First-principles data

At the r2SCAN level, hafnium zirconium nitride (Hf5ZrN6) (No. 157) shows a density of states within about 0.4 eV of the Fermi level of 0.235 states/eV per atom.
According to PBE0, a N-for-O substitution (next to 2 Ti) in hafnium titanium oxide (HfTiO4) (No. 26) (with 12.5% nitrogen) (remark: doubtful) has a computed widest gap near the Fermi level of 2.332 eV and a computed gap between filled and empty levels of 2.332 eV. In the lab, HfTiO4 (orthorhombic, Pbcn) shows an optical gap of 3.42 eV (film, annealed, indirect allowed transition, XPS Hf:Ti 0.38:0.62, optical absorption).
At the PW91 level, the (100) surface of hafnium niobium oxide (HfNbO4) (No. 59) (5.4 Å thick layer) (remark: doubtful: it includes the strain energy of another functional's geometry) shows a surface energy of 1.3 J/m2.
According to PBE, intermetallic Nb2WTaMo (No. 38) has a computed band gap of 0.0 eV.
At the SevenNet-0 (machine-learned potential) level, SnSi2Ge3 (No. 119) (remark: without LO-TO splitting) shows a top optical phonon of 334 cm-1.
At the PBEsol level, the (110) surface of TiNbRu2 (P4/mmm) (8.6 Å film) shows a work function of 4.5 eV.
According to PBE, a thin (001)-oriented layer of indium telluride (InTe) (t ≈ 9 Å, outermost In atoms replaced with Zn) has a mean distance to the nearest neighbour of 2.857 Å, a height between the outermost atoms of 5.941 Å and a distance from a replaced site to the nearest atom of the rest of the film of 2.743 Å.
At the LDA level, As at a substitutional site in A7 Sb (with 6.25% arsenic) shows a lattice constant a of 4.279 Å, a lattice constant c of 10.91 Å, a mean distance from the doped site to its 6 nearest neighbours of 3.017 Å and a change in volume per atom of -1.847 %.
According to MACE-MPA-0 (machine-learned potential), MgCd2SeTe2 (No. 156) has a volume of 34 Å³/atom.
At the r2SCAN level, zinc-blende AlP (No. 216) shows a volume of 21 Å³/atom.
At the PBE level, the (100) surface of indium gallium phosphide (In2GaP3) (No. 119) (8.2 Å thick layer) shows a computed smallest direct gap of 1.240 eV.
At the PBE level, the (100) surface of vanadium boride (V3B4) (No. 71) (7.4 Å thick layer) shows a density of states within about 0.2 eV of the Fermi level of 0.435 states/eV per atom.
At the PBEsol level, a neutral Ga monovacancy (next to 4 N) in Ga2Al2N3As (No. 156) (32-site supercell) (remark: doubtful) shows a density of states within about 0.4 eV of the Fermi level of 0.083 states/eV per atom.
At the PBEsol level, the (10-10) surface of CoCu (P-3m1) (6.4 Å film) shows a surface energy of 2.2 J/m2.
At the MEAM (force field) level, Si7C (No. 215) shows a transverse speed of sound in a polycrystal of 5.174 km/s and an elastic Debye temperature of 657.3 K.
According to PET-MAD-S 1.6 (machine-learned potential), Al2PAs (P3m1) has an energy of formation of -0.7 eV/atom.
At the rev-vdW-DF2 level, a freestanding sheet of titanium chromium sulfide (TiCrS4) (No. 10) (layer count 2) shows a density of states within about 0.2 eV of the Fermi level of 0.341 states/eV per atom, a spin polarisation near the Fermi level of 74.20 % and a largest spin moment on one atom of 2.176 μB.
At the LDA level, the (100) surface of calcium palladium arsenide (CaPd2As2) (No. 139) (4.3 Å thick layer) (remark: doubtful: it includes the strain energy of another functional's geometry) shows a surface energy of 1.0 J/m2.
At the PBEsol level, the (001) surface of R-MnO2 (7.0 Å thick layer) (remark: not the ground state) shows a net moment of 1.0 μB/atom.
At the r2SCAN level, the (010) surface of Ga3Al2As4Sb (Imm2) (6.2 Å film) (remark: doubtful: it includes the strain energy of another functional's geometry) shows a surface energy of 0.8 J/m2.
According to PET-OMat-S (machine-learned potential), a Pb-for-Sn substitution in intermetallic Fe3Sn (No. 225) (1 of 8 replaced) has a substitution energy of 1.4 eV.
At the PBE level, the (010) surface of iridium palladium silicide (IrPdSi2) (No. 31) (10.8 Å thick layer) shows a density of states within about 0.2 eV of the Fermi level of 0.546 states/eV per atom.
At the PBEsol level, cubic perovskite KMnF3 (Pm-3m) shows a largest spin moment on one atom of 4.468 μB. Experiment gives it an ordered moment of 5.1 μB (perovskite, for Mn, neutron diffraction).
At the PBE level, the (11-20) surface of Si2CGe (P3m1) (7.1 Å film) shows a mean distance to the nearest neighbour of 1.999 Å, a distance between the film's outermost nuclei of 6.549 Å and a shortest distance between two atoms of 1.800 Å.
According to MACE-MPA-0 (machine-learned potential), a neutral Sb-on-Sc antisite defect in half-Heusler ScNiSb (No. 216) (48-atom host supercell, chemical potentials taken from the elemental phases) has a defect formation energy of 3.1 eV.
At the PBEsol level, niobium vanadium molybdenum oxide (Nb2VMoO6) (No. 146) (remark: doubtful: the cell and its end members may not have kept one structure) shows an energy of mixing from V3MoO6 and Nb3MoO6 in the R3 structure of -20.47 meV/atom.
According to LDA, the (001) surface of B20 RuGe (No. 198) (9.7 Å thick layer) has a work function of 4.9 eV.
At the rSCAN level, a neutral O monovacancy (site 1 of 3) in hafnium titanium oxide (HfTi3O8) (No. 71) (36-atom host supercell, chemical potentials taken from the elemental phases) (remark: doubtful: it includes the strain energy of another functional's geometry) shows a defect formation energy of 6.3 eV.
According to PBEsol, the (100) surface of BaH2 (Pnma) (9.9 Å film) has a computed smallest direct gap of 2.951 eV.
At the PBEsol level, the (010) surface of Nb2AsP (Imm2) (8.5 Å film) shows a density of states within about 0.2 eV of the Fermi level of 0.721 states/eV per atom.
At the MACE-MPA-0 (machine-learned potential) level, a La-for-Ba substitution in barium manganese arsenide (BaMn2As2) (No. 139) (1 of 5 replaced) shows a substitution energy of -0.4 eV.
According to LDA, palladium selenide (PdSe2) (No. 205) has a density of states within about 0.4 eV of the Fermi level of 0.556 states/eV per atom.